Formula	Case	Functional	Remark	Polarization switching barrier [meV per formula unit]	end-point energy difference of the switching path (final minus initial) at fixed dopant arrangement [meV per formula unit]	Half the switched polarization along c [μC cm⁻²]
Hf₀.₅Zr₀.₅O₂:Lu (Pca2₁, 6.25% cation-site substitution, 1.56% of O sites vacant for charge balance)	(001) film at -2% biaxial strain, one quasi-random Hf15Zr15Lu2O63 cell, uniform polarization reversal with the polar and spacer layers swapping roles	LDA	not checked against measurements	46.0	21.1	56.4